Computed values

formula & case & theory & remark & result \\
\hline
gaseous Ru(OH)⁻ & quintet, anion of: hydroxoruthenium & PBE0-D3(BJ)//ωB97X-D3(BJ) & the triplet is spin-contaminated, so the true gap may differ much; a ground state's spin is unsure & E(triplet) − E(quintet) 0.19 eV \\
amorphous multicomponent oxide with In, Ga and Zn cations in a mole ratio of 2:2:1 & Ga atom (bonded to 4 O at 1.84 to 1.93 Å), defect-free, quenched sample 6 & LAK on r2SCAN geometries & such values missed their lab check; a learned potential made the glass & ⁷¹Ga quadrupolar coupling constant C_Q 12.4 MHz \\
decomposition CH$_{3}$CH(CH$_{3}$)CH$_{3}$* → CH$_{3}$CH(CH$_{2}$)CH$_{3}$* + H* over Al-terminated γ-TiAl(110) & - & r2SCAN+rVV10//rev-vdW-DF2 & not checked against measurements; the slab's lower magnetic state isn't used & reaction energy at infinite separation of the adsorbed species 0.24 eV \\
amorphous multicomponent oxide with In, Ga and Zn cations in a mole ratio of 1:3:6 & Zn atom (bonded to 3 O and 1 H; to 4 O without the defect; 1.65 Å from the defect) at an O vacancy holding one H (charge -1; as H on metal; the missing O was bonded to 1 Ga and 2 Zn; nearest metals Ga at 1.5 Å, Zn at 1.7 Å, Zn at 1.8 Å, Zn at 2.7 Å and Ga at 3.3 Å) & DFT (r2SCAN) & not checked against measurements; a learned potential made the glass; metals trap two of the electrons, and in HSE06 such forms are almost never as stable as charge +1; without the cell's charged background, about 0.2 eV higher per unit of positive charge; with the core hole its sign may differ & initial-state chemical shift of the Zn 1s binding energy from its mean in the defect-free film 0.85 eV; initial-state chemical shift of the Zn 1s XPS binding energy from the same atom's defect-free value 0.48 eV \\
polar orthorhombic (Pca21) Hf0.5Zr0.5O2 with Sc on 6.25% of the cation sites and compensating vacancies on 1.56% of the O sites & stress-free, one quasi-random Hf15Zr15Sc2O63 cell & r2SCAN+rVV10 & - & volumetric mass density 7.966 g/cm³; effective phonon frequency of the polar modes 309 cm^-1 \\
α-AlF3(01-12) with one added AlF3 unit & ligand transfer F* + NbCl5 → Cl* + NbFCl4, which hands Cl to the added Al atom (originally bonded to 5 F), 1.92 nm² cell & HSE06-D3(BJ)//r2SCAN+rVV10 & not checked against measurements & pre-reaction adsorption energy, negative for a bound state -1.74 eV; ΔE$_{r}$ from isolated reactants to desorbed products 0.08 eV; reaction energy before product desorption, relative to the separated reactants -1.48 eV; energy change on desorption of the gaseous product 1.56 eV \\
Si-terminated tetragonal WSi$_{2}$(112) with subsurface interstitial N & 1.2 N atoms/nm², most stable site 2.15 to 4.3 Å deep & rev-vdW-DF2 & this method missed its lab check on pure metals & nitrogen absorption energy (gas reference: NH$_{3}$ minus 3/2 H$_{2}$, negative for exothermic uptake) 2.57 eV; relative energy vs. surface N 2.70 eV \\
decomposition of SiHF$_{2}$* into SiHF* and F* over Si/Ti-terminated TiSi$_{2}$(131) in the C54 phase (lattice constants ordered a < b < c) & - & rev-vdW-DF2 & this method missed its lab check & forward activation barrier from the adsorbed reactant 0.14 eV \\